Formula, Space group, System, Method, Remark, Result
SbSe11Cl6, P1, close pair, r2SCAN+D3(BJ), doubtful: the reference from which the result counts may be unsound, interaction energy of the pair (negative for attraction) -0.206 eV
Cr₃GeC, "Cmcm, no. 63", "neutral C_Ge defect, supercell of 30 atoms", GGA-PBEsol, -, density of states within about 0.4 eV of the Fermi level 0.964 states/eV per atom; spin polarisation near the Fermi level 6.83 %; net spin moment of the cell 4.26 μB; largest spin moment on one atom 1.128 μB
Fe₄ScAs₂, "P4₂/mnm, no. 136", "(001) face, 9.3 Å thin film", r²SCAN, -, magnetic moment 1.40 μB/atom
CuNiPdLa₂, "P2₁/m, no. 11", "(110) face, 14.1 Å thin film", GGA-PBEsol, -, density of states within about 0.2 eV of the Fermi level 0.734 states/eV per atom
HgCr2Se4, I41/amd, "Ag substituting for Hg, 1 in 4", r2SCAN+rVV10, -, density of states within about 0.4 eV of the Fermi level 0.226 states/eV per atom; spin polarisation near the Fermi level 52.52 %; net spin moment of the cell 23.16 μB; largest spin moment on one atom 3.067 μB
CrRh5, P-62m, "(10-10) surface, 4.0 Å film", r²SCAN, -, mean distance to the nearest neighbour 2.515 Å; distance between the film's outermost nuclei 2.501 Å; shortest distance between two atoms 2.480 Å
CaNiSi2, P63/mmc, "(11-20) surface, 7.7 Å film", r²SCAN, -, calculated band gap 0.00 eV
Y₃C, "Immm, no. 71", "(010) face, 9.9 Å thin film", r2SCAN+SOC, -, work function 2.66 eV
BaScP, P4/nmm, -, r²SCAN, -, density of states within about 0.2 eV of the Fermi level 0.817 states/eV per atom
Co3Cu4, R3m, "(11-20) surface, 6.2 Å film", r2SCAN+rVV10, -, work function 4.47 eV
Ga₂InAsSb₂, "Cm, no. 8", "(010) face, 8.6 Å thin film", r²SCAN, -, electron affinity 3.84 eV
Pt5Ni, Pm, -, DFT-LDA, -, density of states within about 0.4 eV of the Fermi level 1.687 states/eV per atom; spin polarisation near the Fermi level -16.04 %; largest spin moment on one atom 0.648 μB
Rb2CrF5, P4/mmm, "neutral F interstitial, 32-atom cell, from the pure elements", WC, doubtful: it includes the strain energy of another functional's geometry, formation energy -1.39 eV
In₃BAs₂Sb₂, "P1, no. 1", "Fe_In defect (site 1 of 3), 1 out of 12", r2SCAN+rVV10, "doubtful: the moment doesn't fit the electron count, so bands are partly filled on this k-mesh", calculated gap between filled and empty levels 0.000 eV
ZnCd₅S₅Se, "R3, no. 146", "Te_S defect (site 3 of 3), 1 out of 10", GGA-PBEsol, -, substitution energy 0.82 eV
ZrCaP₂, "R3m, no. 160", -, PET-OMAD-S (machine-learned potential), -, formation energy -1.23 eV/atom